r2SCAN run on L21 FeNi2Ga, collinear uudd ordering finished: DOS within ~0.4 eV of E_F = 0.791 states/eV per atom, largest local spin magnetic moment μ_spin = 3.056 Bohr magnetons, energy relative to the FM-initialized state = 113.5 meV per Fe atom
LDA run on trigonal HgB2C8N8 (space group P-3m1, #164), pressure: 1.5 GPa finished: calculated band-gap energy = 4.44 eV
MACE-MPA-0 (machine-learned potential) run on tetragonal AuZnAs (space group P4/nmm, #129) finished: volume per atom = 20.1 A^3/atom
PBEsol run on VFeCoNi (space group Pmmm), on the lattice of VRuCoNi (remark: doubtful) finished: nearest-neighbor distance averaged over all atoms = 2.507 angstrom, average of the 12 shortest interatomic distances from the Fe site = 2.535 angstrom
SevenNet-0 (machine-learned potential) run on trigonal InAlNSb (space group P3m1, #156) finished: enthalpy of formation = -0.12 eV atom⁻¹
r2SCAN run on CdHg2S2Se (space group Cmc21) finished: volume per atom = 27.1 A^3/atom
HSE06 run on MgCdS2 (space group Cm) finished: calculated band-gap energy = 3.16 eV
MS-PBEl run on Pb4S2SeTe (space group R3m), R3m order with 10% unlike pairs (remark: doubtful: it includes the strain energy of another functional's geometry) finished: enthalpy of formation = -0.43 eV atom⁻¹
PET-OMAD-S (machine-learned potential) run on chalcopyrite cadmium silicon arsenide (space group I-42d, #122), [001] axis strained uniaxially by +1% finished: volume per atom = 23.8 A^3/atom
r2SCAN run on TaPt3Se8 (space group C2/m), +0.8% uniaxial strain along [001] finished: DOS within ~0.4 eV of E_F = 0.267 states/eV per atom
r2SCAN+D4 run on hexagonal AlB2Sb3 (space group P63mc, #186) finished: volume per atom = 21.5 A^3/atom
r2SCAN run on tetragonal NbW2Co4 (space group I4mm, #107) finished: volume per atom = 13.4 A^3/atom
rMS-RPBEl run on cubic NiH3 (space group Pm-3m, #221) finished: calculated band-gap energy = 0.00 eV
r2SCAN run on hexagonal dinickel germanide (space group P-62m, #189), -1% (0001) biaxial strain finished: volume per atom = 11.7 A^3/atom
HSE06 run on hexagonal lutetium(III) bromide (space group P63/m, #176) finished: calculated min. direct gap = 4.473 eV
vdW-DF-C09 run on trigonal Pt2PdMn3 (space group P3m1, #156), AFM, alternating (11-20) planes finished: DOS within ~0.4 eV of E_F = 0.949 states/eV per atom, largest local spin magnetic moment μ_spin = 3.538 Bohr magnetons
HLE17 run on monoclinic calcium pyroantimonate (space group P21, #4) finished: calculated min. direct gap = 0.732 eV
r2SCAN run on CsCuBr2 (space group P4/nmm) finished: m_h* (harmonic average over directions) = 1.455 m0
PET-OMat-S (machine-learned potential) run on orthorhombic Ca4NiCu3 (space group Pmm2, #25) finished: enthalpy of formation = -0.15 eV atom⁻¹
PBEsol run on tetragonal CsMg4SbP2 (space group P4/mmm, #123) (remark: doubtful: two programs disagree under PBEsol) finished: m_h* (harmonic average over directions) = 3.110 m0
PBEsol run on hexagonal YNbN2 (space group P63/mmc, #194) finished: calculated band-gap energy = 0.00 eV
MACE-MPA-0 (machine-learned potential) run on cubic MgMnCoPt (space group F-43m, #216) finished: G_H = 51.10 GPa, Hill-averaged Young's modulus = 137.3 GPa, single-crystal elastic constant C11 = 165.5 GPa, single-crystal elastic constant C12 = 136.4 GPa, single-crystal elastic constant C44 = 110.0 GPa, isotropic Poisson ratio (VRH) = 0.343
HSE06+D3 run on CO2 (space group Pa-3), at 1 GPa finished: unit-cell parameter a = 5.499 angstrom, calculated density = 1.758 g cm⁻³, nearest-neighbor distance averaged over all atoms = 1.161 angstrom, shortest O nearest-neighbour distance = 1.161 angstrom, maximum distance from O to its first-shell neighbors = 1.161 angstrom, relative volume change = -8.460 % [experimental value: CO2 (pyrite type, Pa-3) at ambient pressure: a = 5.63 Å (solid); CO2 (solid, Pa-3) at ambient pressure: density 1.565 g/cm³ (193 K)]
rev-vdW-DF2 run on TiSn4S4Se6 (space group P3m1) finished: enthalpy of formation = -0.55 eV atom⁻¹
r2SCAN run on orthorhombic Ga5Al2N7 (space group Imm2, #44), Imm2 ordering, 29% unlike pairs finished: unit-cell parameter a = 3.158 angstrom, unit-cell parameter b = 22.12 angstrom, unit cell dimension c = 4.464 angstrom, calculated density = 5.333 g cm⁻³, nearest-neighbor distance averaged over all atoms = 1.920 angstrom
PBEsol run on orthorhombic SrPbHf2O6 (space group Imm2, #44) finished: volume per atom = 13.6 A^3/atom
SevenNet-l3i5 (machine-learned potential) run on orthorhombic Co3Fe (space group Pmmn, #59) finished: lowest q = 0 optical phonon frequency ν_opt (minus sign if imaginary) = 91.72 cm⁻¹
SevenNet-l3i5 (machine-learned potential) run on rhombohedral Pb7S2SeTe4 (space group R3m, #160) finished: single-crystal elastic constant C44 = 32.88 GPa, isotropic Poisson ratio (VRH) = 0.285, polycrystalline longitudinal elastic wave velocity v_l = 3.006 km/s, polycrystalline shear wave velocity = 1.649 km/s, θ_D^el = 172.2 K
HSE06 run on Y2Sb (space group P4/nmm) (remark: without LO-TO splitting) finished: highest optical phonon frequency at Γ = 195 cm⁻¹
HSE06+D3 run on rhombohedral SiNH6F (space group R3m, #160) finished: electron band mass = 0.62 m0
CHGNet 0.3.0 (machine-learned potential) run on CaSnO3 (space group R-3), -3% biaxial strain in the (0001) plane finished: energy relative to the unstrained structure = 15.80 meV per atom, avg. in-plane stress (+ = tension) = -6.151 GPa
PBEsol run on Cu2TiS3 (space group Cc) finished: electron band mass = 0.90 m0